Calculated properties

the reaction SiH3SiH* → SiH3* + SiH* on Co/Si-terminated CoSi(100) by RPBE//rev-vdW-DF2 -> intrinsic activation energy of the surface step, from the adsorbed reactant 0.41 eV